## Nb₄BaO₁₁ (#182), (112̄0) face
r2SCAN results
surface energy: 0.8 J/m2